Computed values

r2SCAN run on Ti3Nb2Mo (P21/m), (012) surface finished: workfunction = 4.20 eV
HSE06 run on Ba5Ru2O10 (P63/mmc) finished: computed band-gap energy = 2.34 eV
G0W0 with spin-orbit coupling run on orthorhombic HgMg2Se3 (Cmc21) finished: computed band-gap energy = 2.71 eV
PBEsol run on A15 Nb3Si (Pm-3n), (211) surface finished: γ_surf = 2.28 J m-2
r2SCAN run on monoclinic Ga2S2Te (Cc), (110) facet finished: γ_surf = 0.30 J m-2
r2SCAN run on triclinic Cu8Ga7O16Zr (P1) finished: net magnetic moment μ = 0.00 μ_B/atom
r2SCAN+rVV10 run on LiGaGe-type BeLiSb, (11-20) facet finished: γ_surf = 0.84 J m-2
r2SCAN+rVV10 run on rhombohedral Br6Cs4Sr (R-3c) finished: K_0 = 14 GPa
r2SCAN+rVV10 run on Cu2SnS3 (Cc) finished: net magnetic moment μ = 0.00 μ_B/atom
HSE06 run on alpha-AlLiO2 (R-3m) finished: net magnetic moment μ = 0.00 μ_B/atom
r2SCAN+U run on Ni2Ge3O8 (C2/m), neutral O vacancy finished: total magnetic moment change ΔM upon vacancy formation = 0.00 μB
r2SCAN run on FePd2Se2 (Ibam) finished: formation energy = -0.26 eV per atom
r2SCAN run on rhombohedral Fe7RhSe16 (R-3), (20-25) facet, nonmagnetic calculation finished: γ_surf = 1.07 J m-2
r2SCAN run on Rh2In (Pnma) finished: lowest formation energy of an A_B + B_A antisite defect pair = 0.36 eV
r2SCAN run on hexagonal AuGaZr (P-6m2) finished: r2SCAN-calculated fluorine adsorption energy ΔE_F = -3.05 eV
r2SCAN+rVV10 run on monoclinic Al5As3Se3 (Cm) finished: computed band-gap energy = 1.79 eV
r2SCAN+rVV10 run on orthorhombic Ag4Se4Sn (Cmcm) finished: formation energy = -0.18 eV per atom
HSE06 run on monoclinic Al2O7SiSr2 (P21) finished: computed min. direct gap = 6.18 eV, computed E_gap with SO coupling = 5.98 eV; vs experiment: Al2O7SiSr2 (tetragonal, P-421m): optical gap = 5.72 eV (powder, host absorption edge, undoped, diffuse reflectance)
r2SCAN+rVV10 run on Hg7Cd24PdTe32 (Cmm2) finished: mean atomic volume = 34.4 A^3/atom
HSE06 run on n = 2 Ruddlesden–Popper O7Sr3Ti2 finished: computed min. direct gap = 3.76 eV, density = 5.08 g cm⁻³, decomposition energy ΔE_d (compound minus competing phases) = -2 meV per atom
r2SCAN run on monoclinic Al2BeN4Si (Pc) finished: density = 3.27 g cm⁻³, decomposition energy ΔE_d (compound minus competing phases) = 20 meV per atom, cohesive energy E_c = 5.85 eV per atom
a calculation of effective masses (r2SCAN on HSE06's structure, without spin-orbit coupling) run on tetragonal Ba2HfO4 (I4/mmm) finished: separation ΔE between the top valence band and the next lower band at the hole band edge = 0.53 eV
r2SCANh run on orthorhombic Cu2MoO4 (Fddd) finished: net magnetic moment μ = 0.00 μ_B/atom
r2SCAN run on cubic BBr3Y3 (I4132), (310) facet finished: γ_surf = 0.61 J m-2